CH3CCH(a) → CH2CCH(a) + H(a) on the Si-terminated (111) face of NiSi2 by rev-vdW-DF2 (remark: this method missed its lab check) => activation barrier from the adsorbed reactant 1.03 eV, energy of the transition state relative to the gas-phase reactant -0.76 eV
AlN(0001) with NH2 (θ = 3/4) and NH3 (θ = 1/4) coadsorbed on separate top-layer Al atoms, surface Al atom (bonded to 3 N, and to F of the adsorbate; 1.9 Å below the adsorbate-free surface's top heavy atom) beside reacted XeF2 (split into Xe (with no bond to the surface), F (with no bond to the surface) and F (on Al)), coverage 1.00 per nm² by r2SCAN ΔSCF on r2SCAN+rVV10 geometries (remark: its lab check passed, but had no case like this; the slab has an unscreened polarization field; the slab's own field lowers the top's lines by roughly 0.55 eV against the substrate's; other products may be lower) => core-level Al 2p3/2 binding-energy shift (relative to the substrate's own line) -0.07 eV, initial-state part of the Al 2p3/2 shift (relative to the substrate's own line) -0.36 eV
gaseous AlCl(NEtMe), name: chloro(ethylmethylamido)aluminium by ωB97M-V//ωB97X-D3(BJ) => change in the cation's energy on relaxing from the neutral's geometry (the cation is rearranged) -1.27 eV, change in the anion's energy on relaxing from the neutral's geometry -0.58 eV
Ti(CH3CH(CH3)O)(CH3C(CH3)O) adsorbed on Al-terminated Al3Ti(110) by rev-vdW-DF2 (remark: the program warned about an electronic state) => longest C-O bond length within the adsorbate 1.50 Å
m-HfO2 (110) slab in vacuum (P21/c, 3 cation layers), bare by HSE06 on r2SCAN+rVV10 geometries (remark: not checked against measurements; it may have no barrier to the lower form; only metastable) => surface energy (mean of both faces) 1.8 J/m2, energy relative to the bulk monoclinic (P21/c) phase 1457.2 meV per cation, magnitude of the difference between its faces' vacuum levels 0.12 eV
amorphous Ga2O3 with an O vacancy, mean over sites by DD-PBE0 (remark: a learned potential made the glass; not checked against measurements; in r2SCAN it would probably ionise first at most sites; a larger cell would probably lower r2SCAN's barrier at most sites) => lowest single-hop barrier (charge 0, the vacancy moves) 2.07 eV
fluorinated bixbyite In2O3(111) with 3.4 F/nm², reaction In* + 3 F* + 2 H(Me2amd)(g) → In vacancy + InF(Me2amd)2(g) + 2 HF(g) (Me2amd = N,N'-dimethylacetamidinate) at a top In atom (originally bonded to 3 O and 3 F), 1.78 nm² cell by RPBE//r2SCAN+rVV10 (remark: r2SCAN+rVV10 missed its lab check on which materials etch) => overall reaction energy per atom removed 3.55 eV
CsCl-type LuPd [Pm-3m], r2SCAN structure by PBEsol + Boltzmann transport with a constant mean free path (remark: not checked against measurements) => transverse orbital magnetoresistance Δρ/ρ (averaged over three axes, with field times mean free path at 100 T nm) 0.53 %, transverse orbital magnetoresistance Δρ/ρ (averaged over three axes, with field times mean free path at 1000 T nm) 14 %, longitudinal orbital magnetoresistance Δρ/ρ (averaged over three axes, with field times mean free path at 100 T nm) 0.44 %, longitudinal orbital magnetoresistance Δρ/ρ (averaged over three axes, with field times mean free path at 1000 T nm) 9.5 %
the gas-phase reaction Al(CH3CH(CH3)O)(CH3)2 + cyclo[OSiH2OSiH2OSiH2OSiH2] → Al(OSiH2OSiH2OSiH2OSiH2OCH(CH3)2)(CH3)2, second reactant: a molecular model of a siloxane ring of four Si; surface modeled: silica by transition-state theory with Eckart tunneling on PW6B95-D3(BJ)//ωB97X-D3(BJ) (remark: not checked against measurements; overstated, as the saddle lies below the reactants) => log10 of the rate constant in cm³ molecule⁻¹ s⁻¹ (100 °C, high-pressure limit) -9.6, log10 of the rate constant in cm³ molecule⁻¹ s⁻¹ (200 °C, high-pressure limit) -9.6, log10 of the rate constant in cm³ molecule⁻¹ s⁻¹ (300 °C, high-pressure limit) -10.0, log10 of the rate constant in cm³ molecule⁻¹ s⁻¹ (400 °C, high-pressure limit) -10.9
SiH3CH3* ⟶ SiH2CH3* + H* at the Si-terminated (011) facet of PtSi (lattice constants b < a < c) by harmonic transition-state theory on optB88-vdW//rev-vdW-DF2 (remark: the same calculation in rev-vdW-DF2 missed its lab check on barriers) => log10 of the forward rate constant in s⁻¹ (200 °C) 7.5, log10 of the forward rate constant in s⁻¹ (300 °C) 8.2, log10 of the forward rate constant in s⁻¹ (400 °C) 8.8, log10 of the backward rate constant in s⁻¹ (300 °C, per site at unit coverages) -1.9, log10 of the reaction probability per collision from the gas (300 °C) -3.4
adlayer of acac on Ru/Si-terminated CsCl-type RuSi(110), 1.7 nm² cell, acac: acetylacetonate by rev-vdW-DF2 (remark: not checked against measurements; the surface itself rearranges; a forced packing, past saturation) => mean formation energy per adsorbate (4.7 per nm², against CH4(g), H2O(g) and H2(g)) 5.56 eV
Hf(OiPr)4 adsorbed on bare Co(0001), coverage 0.68 per nm², intact by rev-vdW-DF2 (remark: the same calculation in r2SCAN+rVV10 missed its lab check; counts from the monomer, though the vapour can be largely dimers) => adsorption energy (negative if bound) -1.99 eV
Al2O3 (amorphous, 7.2 surface F per nm²), reaction F* + MoOCl4 → Cl* + MoOFCl3, 1.11 nm² cell by r2SCAN+rVV10 (remark: one patch of a glass that a learned potential made; the slab has a lower form) => length of the new Cl-Al bond in the product 2.11 Å
vacant O site near the interface of amorphous Al2O3 on bixbyite-phase In2O3(001), 1.2 Å into the amorphous Al2O3 from interface 1, total charge +2, reaction: H in the O vacancy + H on a nearby anion → the vacancy + H2 by HISS + transition-state theory with a kT/h prefactor (remark: one path at one site in one model; the reactants have a lower arrangement; not checked against measurements) => log10 of the zero-point-corrected forward rate per second (at 125 °C) 4.5, log10 of the zero-point-corrected forward rate per second (at 400 °C) 8.1
a-InGaZnO4 cooled at a rate of 270 × 10¹² K/s, Ga atom (bonded to 5 O; to 4 O without the defect; 3.98 Å from the defect) at an O vacancy holding one H (charge -1; as H on metal; the missing O was bonded to 1 In and 3 Zn; nearest metals In at 1.6 Å, In at 1.8 Å, Zn at 2.0 Å, Zn at 3.6 Å and In at 3.9 Å) by r2SCAN meta-GGA (remark: not checked against measurements; a learned potential made the glass; metals trap two of the electrons, and in HSE06 such forms are almost never as stable as charge +1; includes a lasting rearrangement of the glass; without the cell's charged background, about 0.2 eV higher per unit of positive charge; with the core hole its sign may differ) => initial-state Ga 1s binding-energy shift (relative to its element's mean in the defect-free film) 0.40 eV, initial-state Ga 1s binding-energy shift (relative to the same atom without the defect) -0.28 eV
Ag impurity at the bcc-Mo Σ13(510)[001] STGB, substituting on the most compressed Mo site, one solute atom per 0.76 nm² by r2SCAN meta-GGA (remark: this method missed its lab check) => segregation energy from a substitutional site in bulk Mo (negative if bound) -0.12 eV
gaseous InCl2Br, name: bromodichloroindium by ωB97M-V//ωB97X-D3(BJ) => change in the cation's energy on relaxing from the neutral's geometry -0.60 eV, change in the anion's energy on relaxing from the neutral's geometry -1.29 eV
interstitial F in amorphous In-Ga-Zn oxide (In:Ga:Zn = 2:1:2), at a site where it rests at charge -1 as a fluoride ion, with F bonded to Zn at 2.03 Å, In at 2.26 Å, Zn at 2.48 Å, Fermi level at the conduction band minimum, against ½F2 by HSE06 (relaxed in HSE06) (remark: a learned potential made the glass; not checked against measurements; one site in one model) => formation energy (charge -1) -2.90 eV
tetragonal P42/nmc ZrO2 with La substituting 12.5% of the cation sites and F substituting 6.25% of the anion sites, stress-free, one quasi-random Zr28La4O60F4 cell by DFT (PBEsol) (remark: the same calculation in r2SCAN+rVV10 missed its lab check; the tetragonal cell is distorted, and is tetragonal only on average) => energy relative to the polar Pca21 phase 6.3 meV per formula unit
pristine Cu(111), Hf atom (bonded to 4 I, and to 4 Cu of the surface) of intact adsorbed HfI4, coverage 1.14 per nm² by PBEsol ΔSCF on r2SCAN+rVV10 geometries (remark: its lab check passed, but had no case like this; its calibration, in a metal, may not carry over; less sure for a transition metal in a compound) => core-level Hf 4f7/2 binding energy (from the Fermi level, calibrated to one measured line) 15.64 eV
Rh(CH3CH(CH2)CH3)(CO)2 on Al/Rh-terminated RhAl(110) by rev-vdW-DF2 => net Bader charge on the adsorbate -1.05 e, work function change on adsorption (one adsorbate per 1.01 nm²) -0.03 eV, highest harmonic wavenumber of the adsorbate 3046 cm-1
polar Pca2₁ phase of ZrO2 with 6.25 cat.% Sc and compensating vacancies on 1.56% of O sites, (001) film at -2% biaxial strain, one quasi-random Zr30Sc2O63 cell by r2SCAN+rVV10 => volume per cation site 32.99 Å³, mean polar displacement of the anions from their fluorite sites 0.286 Å, mean in-plane stress (positive if tensile) -9.6 GPa
tetragonal (P42/nmc) Hf0.5Zr0.5O2 with Dy on 6.25% of the cation sites and compensating vacancies on 1.56% of the O sites, stress-free, one quasi-random Hf15Zr15Dy2O63 cell by r2SCAN+rVV10 => effective coordination number of Dy 7.7, mean bond length of Dy 2.324 Å, effective coordination number of Hf 6.6, mean bond length of Hf 2.138 Å, effective coordination number of Zr 6.9, mean bond length of Zr 2.162 Å
Sr2Pb3 [P4/mbm], r2SCAN structure by r2SCAN + Boltzmann transport with a constant mean free path (remark: this method missed its lab check) => apparent carrier density from the size of the mean Hall coefficient at 295 K 1.47 ×10²² cm⁻³, Hall mobility at 295 K per nm of mean free path 1.95 cm²/(V s)